At the r²SCAN level, Sc$_4$AsO$_4$ in I4/m shows a density of 4.337 g/cm³, a mean distance to the nearest neighbour of 2.234 Å, a lattice constant a of 7.493 Å, a lattice constant c of 4.347 Å and a mean distance from the O site to its 5 nearest neighbours of 2.204 Å.